Calculated properties

## CrIrPd2 (P4/mmm)
r²SCAN results
largest spin magnetic moment in an atom-centered sphere: 3.17 μ_B

## CuVO3F (P-1)
r2SCAN+U results
largest spin magnetic moment in an atom-centered sphere: 0.74 μ_B

## Y2VGa6 (P-3m1, no. 164)
r²SCAN results
largest spin magnetic moment in an atom-centered sphere: 2.08 μ_B

## Fr3Am(PO4)2 (P-3m1)
r²SCAN results
largest spin magnetic moment in an atom-centered sphere: 5.46 μ_B

## Mn2RhAu6 (C2/m)
r²SCAN results
largest spin magnetic moment in an atom-centered sphere: 4.21 μ_B

## LiFe2Cl6 (C2, no. 5)
r2SCAN+U+rVV10 results
largest spin magnetic moment in an atom-centered sphere: 3.88 μ_B
mean spin splitting ⟨ΔE_s⟩ of the filled bands (topmost 1 eV): 0.017 eV
mean spin-splitting energy over the first 1 eV of the unoccupied bands: 0.005 eV
energy by which the best altermagnetic configuration is favored over the best non-altermagnetic one: 0.1 meV per magnetic atom

## C10H16MnO9S (P21, no. 4)
r2SCAN+rVV10 results
largest spin magnetic moment in an atom-centered sphere: 4.23 μ_B
mean spin splitting ⟨ΔE_s⟩ of the filled bands (topmost 1 eV): 0.001 eV
mean spin-splitting energy over the first 1 eV of the unoccupied bands: 0.008 eV

## Sc2VAuN (P4/mmm)
r²SCAN results
largest spin magnetic moment in an atom-centered sphere: 1.43 μ_B

## FePdTeO6 (C2)
r2SCAN+U results
largest spin magnetic moment in an atom-centered sphere: 3.55 μ_B

## V3Fe (Pm-3n, no. 223)
r²SCAN results
largest spin magnetic moment in an atom-centered sphere: 1.62 μ_B

## hexagonal FeGe (P6/mmm, no. 191)
r²SCAN results
largest spin magnetic moment in an atom-centered sphere: 2.34 μ_B
measured: ordered moment 1.67 μB (hexagonal, for Fe, 4.2 K)

## La2Mo2O7 (Pnnm, no. 58)
r2SCAN+U results
largest spin magnetic moment in an atom-centered sphere: 0.85 μ_B
energy by which the best altermagnetic configuration is favored over the best non-altermagnetic one: -119 meV per magnetic atom

## FeRh6Ir (P4/mmm, no. 123)
r²SCAN results
largest spin magnetic moment in an atom-centered sphere: 3.37 μ_B

## TiCuIn (Cmcm, no. 63)
r²SCAN results
largest spin magnetic moment in an atom-centered sphere: 0.53 μ_B

## Mn8N (P42/mnm)
r²SCAN results
largest spin magnetic moment in an atom-centered sphere: 3.76 μ_B
mean spin splitting ⟨ΔE_s⟩ of the filled bands (topmost 1 eV): 0.058 eV
mean spin-splitting energy over the first 1 eV of the unoccupied bands: 0.031 eV
max. current spin polarization P_max: 7 %
energy by which the best altermagnetic configuration is favored over the best non-altermagnetic one: 42 meV per magnetic atom

## MnCoPt6 (P4/mmm, no. 123)
r²SCAN results
largest spin magnetic moment in an atom-centered sphere: 4.13 μ_B